According to PBEsol+U, the (11-20) surface of Tl2TiF6 [P-3m1] (11.8 Å film) has an EA of 3.52 eV.
According to PBEsol, orthorhombic SnGe4Si [Imm2] (remark: doubtful) has a shear modulus (VRH average) of 40.73 GPa, an aggregate Young's modulus Y (VRH) of 101.0 GPa, a Voigt-Reuss-Hill Poisson ratio ν_VRH of 0.240, a hardness (Vickers, empirical estimate) of 6.151 GPa, a speed of sound (longitudinal, polycrystalline) of 4.883 km/s and an aggregate shear-wave velocity VS of 2.856 km/s.
At the PBE+U level, cubic KRbCrF6 [F-43m] shows a maximum local spin moment of 2.057 μB.
At the PBEsol level, monoclinic Ge3Si7C2 [Cm] shows an average DOS within approximately ±0.4 eV of the Fermi level of 0.091 states/eV per atom.
At the PET-OMat-S (machine-learned potential) level, a neutral Si vacancy (site 6 of 6) in Si6CGe5 [P3m1] (36-atom cell, from the pure elements) shows a formation energy E_f of 2.89 eV.
At the PBE level, a (010)-oriented surface of monoclinic BaPI [Cc] (thickness t = 10.2 Å) (remark: doubtful: the cells may differ in a second way, such as a distortion that only some of them made, so their differences needn't come from the stated change) shows a mean nearest-neighbour distance of 2.891 Å, a separation of the film's two opposite outermost atomic planes of 9.187 Å and a min. internuclear distance of 2.085 Å.
At the LDA level, Zn substituting for Sb (site 5 of 5) in BiSb5Se3Te6 [P1] (1 in 10) shows a computed energy gap between occupied and unoccupied states of 0.000 eV.
According to mBJ, a S-for-N substitution (S_{N}) (next to 3 Si) in hexagonal Ge3Si3N8 [P-6] (1 out of 16) has a computed largest energy gap near the Fermi level of 3.278 eV and a computed energy gap between occupied and unoccupied states of 0.000 eV.
At the PBE level, a (100)-oriented surface of orthorhombic CuAs2 [Pnnm] (thickness t = 7.1 Å) shows a mean nearest-neighbour distance of 2.398 Å, a separation of the film's two opposite outermost atomic planes of 6.604 Å and a min. internuclear distance of 2.328 Å.
At the r²SCAN level, an As-for-Se substitution (As_{Se}) (next to 3 W) in trigonal WMoSe2Te2 [P3m1] (25% As-doped) (remark: doubtful: the moment doesn't fit the electron count, so bands are partly filled on this k-mesh) shows a cell spin magnetic moment of 0.569 μB and a maximum local spin moment of 0.260 μB.
At the PBE level, a (010)-oriented surface of orthorhombic HfZrTiN3 [Imm2] (thickness t = 6.7 Å) shows an electron work function of 2.44 eV.
At the PBE level, a Cr-for-Mo substitution (Cr_{Mo}) in hexagonal MoNbSe4 [P-6m2] (1 out of 4) (remark: doubtful) shows an average DOS within approximately ±0.4 eV of the Fermi level of 0.409 states/eV per atom.